Formula  Space group  Case  Theory  Remark  Result
alpha-bismuth(III) telluride  -  Ta on the Bi site (TaBi)  hybrid DFT (HSE06)  this method missed its lab check  most positive thermodynamically stable charge state 2 e; lowest charge state that is stable 0.00 e
freestanding (001)-oriented Hf0.5Zr0.5O2 thin film 6 cation layers thick, cut from the ferroelectric orthorhombic Pca2_1 phase  -  P ∥ c, alternating Hf/Zr planes, 1 × (NH2⁻ on the P+ face, H⁺ on the P− face) adsorbed per 26 Å²  HSE06 on r²SCAN+rVV10 geometries  not checked against measurements; rough, as the bare film leaves this phase  E(products) − E(reactants) per pair of charges put on the faces when the bare slab takes up NH3 0.199 eV
AlN(10-10), with one NH2 on each top Al and one H on each top N  -  band of the N-H stretch of hydrogen-bonded NH bonded to three Al (one mode per cell) at the reacting site before the step N-H* + N-Hf(NH2)3* → (N)2Hf(NH2)2* + NH3 (earlier: HfCl4 binds at N-H and loses Cl as HCl, then NH3 replaces the grafted group's Cl with NH2, releasing HCl (three times)), 0.9 nm² cell  DFT (PBEsol)  another conformer than in r2SCAN+rVV10  harm. freq. 2942 cm-1
clean Ta(110) single-crystal surface  -  ordered monolayer of the phosphonic acid C6H2F5O3P (R-PO(OH)2 → RPO3H* + ½ H2, R = pentafluorophenyl), 3.72 molecules per square nanometre, with 2 in the computational cell  optB88-vdW on rev-vdW-DF2 geometries  not checked against measurements; noisy by about 0.05 eV  bare-substrate work function 4.98 eV
atomic F on the Al-terminated γ-TiAl(110) surface  -  indices of the four-atom cell, the most weakly bound atom of an adsorbed layer of 4.4 F atoms/nm² (3 per cell), with the others left on the surface, most stable site  rev-vdW-DF2  -  vertical offset of F above the highest atoms of the clean substrate 1.46 Å; distance between F and the closest Al atom 1.84 Å; distance from F to its nearest F neighbor in the adlayer 2.54 Å; Bader charge of the fluorine atom -0.95 e
A-lanthana  -  N-Al pair (NO–AlLa), charge +2, spin 1/2, on the O site with 4 La at a mean 2.39 Å, about C1 symmetry, nucleus: N with 1 O at 1.37 Å, 1 Al at 1.94 Å and 2 La at 2.65 to 2.88 Å, part of the defect and with the most spin  r²SCAN on HSE06 geometries  in a test radical the isotropic part was over 25% off the all-electron value  ¹⁴N Fermi contact hyperfine constant 47.1 MHz; ¹⁴N anisotropic hyperfine constant b (A∥ = a + 2b) 34.4 MHz
alpha-quartz silicon dioxide  P3_221  Na-Al pair (Na_{i}–Al_{Si}), charge -1, spin 1/2, about C1 symmetry, nucleus: O with 1 Si at 1.65 Å, 1 Al at 1.72 Å and 1 Na at 2.19 Å, 1.65 Å from the atom with the most spin  hybrid DFT (HSE06)  this charge is never the stable one  smallest-magnitude principal value of the ¹⁷O hyperfine tensor -23.1 MHz; intermediate-magnitude principal value of the ¹⁷O hyperfine tensor -23.4 MHz; ¹⁷O A-tensor eigenvalue of largest magnitude -33.4 MHz; core-polarization contribution to the ¹⁷O isotropic hyperfine coupling constant 2.01 MHz
reaction Ir(cod)(Cp)* → Ir(Cp)* + cod* on Ir(100)  -  cod: 1,5-cyclooctadiene  optB88-vdW//rev-vdW-DF2  this method puts whole depositions too far uphill  reaction energy E_rxn, non-interacting separate adsorbates -3.33 eV